Ga<sub>2</sub>O<sub>3</sub> in the amorphous phase, Ga atom (neighbours O at 1.87, 1.92, 1.92 and 1.92 Å; nearest metal Ga at 2.77 Å; 1.81 Å from the defect) at an O vacancy (charge +1; the missing O was bonded to 3 Ga; nearest metals Ga at 1.5 Å, Ga at 1.8 Å, Ga at 2.3 Å, Ga at 3.2 Å and Ga at 3.3 Å)
functional: HSE06 on r2SCAN geometries
remark: not checked against measurements; a learned potential made the glass; this method's Ga and In couplings were 30 to 70% too small in two measured radicals; the isotropic part lacks core polarization; this form is never the stable one in HSE06
isotropic component of the ⁶⁹Ga hyperfine coupling tensor: 750 MHz
⁶⁹Ga hyperfine tensor eigenvalue closest to zero: 698 MHz
⁶⁹Ga hyperfine coupling A<sub>yy</sub> (intermediate-magnitude principal value): 702 MHz
largest-magnitude ⁶⁹Ga A-tensor principal component: 849 MHz

freestanding Hf<sub>0.5</sub>Zr<sub>0.5</sub>O<sub>2</sub> membrane with (-101) faces and 8 cation layers, derived from the monoclinic P21/c polymorph, Hf and Zr in alternate planes, with 3 HCl taken up on each face per 35 Å² cell
functional: one-shot HSE06 on r2SCAN+rVV10 orbitals and geometries
remark: not checked against measurements; sensitive to the arrangement of H; the k-mesh can miss a band edge
E<sub>vac</sub> − E<sub>CBM</sub>(bulk) averaged over both faces: 3.73 eV